Calculated properties

crystal	system	method	result
gaseous Te(OMe)2	name: dimethoxotellurium	ωB97M-V//ωB97X-D3(BJ)	Te 5p share of the orbital emptied by vertical ionization 88 %; O 2p share of the orbital emptied by vertical ionization 8 %; root-mean-square radius of the orbital emptied by vertical ionization 1.6 Å
gaseous TeH(OSiMe3)	name: hydrido(trimethylsiloxo)tellurium	ωB97M-V//ωB97X-D3(BJ)	Te 5p share of the orbital emptied by vertical ionization 88 %; O 2p share of the orbital emptied by vertical ionization 9 %; root-mean-square radius of the orbital emptied by vertical ionization 1.6 Å
gaseous TeMe	name: methyltellurium	ωB97M-V//ωB97X-D3(BJ)	Te 5p share of the orbital emptied by vertical ionization 97 %; root-mean-square radius of the orbital emptied by vertical ionization 1.6 Å
gaseous TeF3	name: tellurium trifluoride	ωB97M-V//ωB97X-D3(BJ)	Te 5p share of the orbital emptied by vertical ionization 74 %; F 2p share of the orbital emptied by vertical ionization 24 %; root-mean-square radius of the orbital emptied by vertical ionization 1.6 Å